First-principles data

1. uncovered (111) face of platinum, surface Pt atom (bonded to 3 Pt, and to 2 C and Al of the adsorbate; 1.8 Å above the adsorbate-free surface's top heavy atom) beside the adsorbed product of the step AlMe2* → AlMe* + Me* (earlier: AlMe3 monomer dissociates at its bond to Me), coverage 0.94 per nm²: PBEsol ΔSCF on r²SCAN+rVV10 geometries (remark: its lab check passed, but had no case like this; one Me had left the Al atom beforehand, which the equation doesn't show; the program warned about the relaxation's electronic state; the product may have lower forms) Pt 4f7/2 BE (vs. EF, one-point calibration to experiment) 71.40 eV, Pt 4f7/2 binding energy shift relative to the substrate peak 0.34 eV